First-principles data

## O vacancy in the vicinity of the a-InGaZn$_4$O$_7$/a-Al$_2$O$_3$ interface, 3.8 Å into the amorphous InGaZn4O7 from interface 2, at a site bonded to 1 Ga + 1 In + 1 Zn
HISS results
remark: one site in one model; a metastable level in HSE06; the same calculation in HSE06 missed its lab check
transition level above valence band of amorphous InGaZn4O7 (+1/0): 1.81 eV